First-principles data

## double perovskite La₂MgTiO₆
HSE results
optical birefringence at a wavelength of 193 nm based on the HSE06 electronic structure: 0.081
index of refraction at λ = 193 nm (HSE06): 2.39

## Cs₂KMoCl₆ in Fm3̄m, no. 225
HSE results
optical birefringence at a wavelength of 193 nm based on the HSE06 electronic structure: 0.018
index of refraction at λ = 193 nm (HSE06): 1.99

## Cs₂MnF₅ in P4/mmm, no. 123
HSE results
optical birefringence at a wavelength of 193 nm based on the HSE06 electronic structure: 0.044
index of refraction at λ = 193 nm (HSE06): 1.72

## Ti2SnO6 in P-31m
HSE results
optical birefringence at a wavelength of 193 nm based on the HSE06 electronic structure: 0.074
index of refraction at λ = 193 nm (HSE06): 2.09

## elpasolite Cs₂NaScF₆
HSE results
optical birefringence at a wavelength of 193 nm based on the HSE06 electronic structure: 0.000
index of refraction at λ = 193 nm (HSE06): 1.61

## TlPdF₆ in P1̄, no. 2
HSE results
optical birefringence at a wavelength of 193 nm based on the HSE06 electronic structure: 0.849
index of refraction at λ = 193 nm (HSE06): 1.94

## PbZr₂O₆ in P3̄1m, no. 162
HSE results
optical birefringence at a wavelength of 193 nm based on the HSE06 electronic structure: 0.429
index of refraction at λ = 193 nm (HSE06): 2.49

## Sr₆HfO₈ in Fm3̄m, no. 225
HSE results
optical birefringence at a wavelength of 193 nm based on the HSE06 electronic structure: 0.000
index of refraction at λ = 193 nm (HSE06): 2.09

## Sc₂SnTe₄ in C2/m, no. 12
HSE results
optical birefringence at a wavelength of 193 nm based on the HSE06 electronic structure: 0.328
index of refraction at λ = 193 nm (HSE06): 1.37

## hollandite-type MnO₂
HSE results
optical birefringence at a wavelength of 193 nm based on the HSE06 electronic structure: 0.502
index of refraction at λ = 193 nm (HSE06): 1.91

## GdO(NO₃) in Aem2, no. 39
HSE results
optical birefringence at a wavelength of 193 nm based on the HSE06 electronic structure: 0.477
index of refraction at λ = 193 nm (HSE06): 2.34

## Tl₂VF₅ in P4/mmm, no. 123
HSE results
optical birefringence at a wavelength of 193 nm based on the HSE06 electronic structure: 0.152
index of refraction at λ = 193 nm (HSE06): 2.16